DFT results

- tetragonal magnesium lead phosphide MgPbP2 (I-42d): DFT-PBEsol computed direct gap Eg,dir 0.418 eV
- ZnMgO2 (Pmmn): DFT (r2SCAN) (remark: doubtful: two programs disagree under PBEsol) static relative permittivity 15.5
- trigonal HgCd5STe5 (P3m1): DFT-PBEsol formation energy per atom -0.35 eV/atom
- hexagonal lanthanum yttriate (LaYO3) (P6_3/mmc): DFT-PBEsol computed Eg 3.36 eV
- monoclinic Zn3AsBr2Cl (Pm): PET-OMAD-S (machine-learned potential) shear sound speed (polycrystalline) 1.730 km s⁻¹, Debye characteristic temperature from elastic data 191.5 K
- hexagonal PtNi5 intermetallic (P-6m2), same cell size and shape as CoNi5: revTPSS density of states within about 0.2 eV of the Fermi energy 1.797 states/eV per atom, spin polarization near the Fermi level -81.02 %, maximum local spin moment 0.690 μB
- trigonal SiGe4C (P3m1), under 3 GPa pressure: GFN1-xTB (tight binding) lowest ω_opt(Γ) (< 0 if imaginary) 42.97 cm⁻¹
- tetragonal In2AsBi (I-42d): DFT-PBEsol G_VRH 19.57 GPa, modulus of elasticity (Hill average) 51.19 GPa, C11 61.74 GPa, C12 35.49 GPa, C13 35.98 GPa, C33 60.69 GPa
- KNaMg2Si4O10F2 (C2/m): HSEsol computed Eg 7.17 eV
- trigonal gallium indium nitride Ga5In3N8 (P3m1): DFT (r2SCAN) volume per atom 12.9 Å³ per atom
- Ba2Ag6AlGa3 (P-6m2): DFT-PBEsol lowest ω_opt(Γ) (< 0 if imaginary) 48.95 cm⁻¹
- cubic W6RuCo intermetallic (Pm-3): PET-OMat-S (machine-learned potential) polycrystalline longitudinal elastic wave velocity vl 4.991 km s⁻¹, shear sound speed (polycrystalline) 2.610 km s⁻¹, Debye characteristic temperature from elastic data 349.7 K
- VPd2Cu (P4/mmm): vdW-DF3-opt1 lowest ω_opt(Γ) (< 0 if imaginary) 107.1 cm⁻¹
- rhombohedral Rb2K2SeTe (R3m): DFT (LDA) me* 0.28 mₑ
- AgInSnTe4 (I-4): PET-OMat-S (machine-learned potential) lowest ω_opt(Γ) (< 0 if imaginary) 37.22 cm⁻¹, κl,avg (300 K) 1.248 W/m-K, κL (⊥ c, 300 K) 1.230 W/m-K, lattice thermal conductivity parallel to c (300 K) 1.285 W/m-K, lattice thermal conductivity (κxx + κyy + κzz)/3 at room temperature with one isotope per element 1.256 W/m-K
- cubic ruthenium aluminum germanide Ru4Al3Ge (Im-3m): PET-OMAD-S (machine-learned potential) formation energy per atom -0.59 eV/atom
- tetragonal Ba2Cs2AsSb (P4mm): HSE12 computed direct gap Eg,dir 1.692 eV
- tetragonal Li2Be2PBi (P4mm): M06-2X computed Eg 2.83 eV
- monoclinic Zn2CdRbCsO4 (Cm): DFT-PBEsol (remark: doubtful) hole eff. mass (directional harmonic avg.) 1.712 mₑ
- monoclinic Li3Cs2At5 (C2/m), (100) plane strained biaxially by +2.4%: DFT (r2SCAN) (remark: without LO-TO splitting) ω_max(Γ) 276 cm⁻¹
- Ca3MgAg2 (P4/mmm): DFT-PBEsol lowest ω_opt(Γ) (< 0 if imaginary) 60.03 cm⁻¹, phonon contribution to the basal-plane electrical resistivity at room temperature 13.13 micro-ohm cm, phonon-limited resistivity along the c axis at room temperature 15.12 micro-ohm cm, electron-phonon coupling constant λ 0.332, electron mean free path λ (300 K) 9.214 nm
- cubic CaZnAl4 intermetallic (F-43m): DFT (LDA) volume per atom 18.6 Å³ per atom
- rhombohedral V2W3 intermetallic (R-3m): MACE-MPA-0 (machine-learned potential) volume per atom 15.1 Å³ per atom
- tetragonal VGeAs (I4mm): TM (remark: doubtful: the cell isn't fully relaxed) volume per atom 14.4 Å³ per atom